Computed values

crystal; space group; functional; remark; magnetic moment [μB per atom]
SrMgHgSn; F-43m; r2SCAN; -; 0.00
KCaAlF6; P42/mmc; PBE; -; 0.00
LiCa2Si; P63/mmc; r2SCAN; -; 0.00
Hf3Zr; R3m; r2SCAN; -; 0.00
Ti2VRh3As3; Imm2; r2SCAN; the magnetic order is undecided; 0.11
HgAl2S4; I-4; HSEsol; -; 0.00
Sc6TeO12; R-3; r2SCAN; -; 0.00
VOF; P21/c; PBE; -; 0.67